Calculated properties

solution-phase reaction HOCl + SiH(SiH3)(OSiH3)2 → HCl + Si(OH)(SiH3)(OSiH3)2 (solvent: water), undissociated molecules at 1 mol/L in pure water, no explicit solvent by DLPNO-CCSD(T)/CBS//B3LYP-D4 plus ωB97M-V/SMD solvation (remark: checked against only a few measurements) → reaction free energy at 25 °C -369.9 kJ/mol
adsorbed Bi monomer on Si(100)-(2×1) with one Cl at each end of every surface dimer by transition-state theory on r2SCAN+rVV10 (remark: this method missed its lab check on barriers; the adatom is metastable, as it's lower once it enters or rearranges the surface; only a scale, as the barrier is under 3 kT) → surface-diffusion hop rate per path, lowest-barrier direction, 25 °C 9.2e+10 s⁻¹, surface-diffusion hop rate per path, lowest-barrier direction, 100 °C 1.2e+11 s⁻¹, surface-diffusion hop rate per path, lowest-barrier direction, 250 °C 1.7e+11 s⁻¹, surface-diffusion hop rate per path, lowest-barrier direction, 400 °C 2e+11 s⁻¹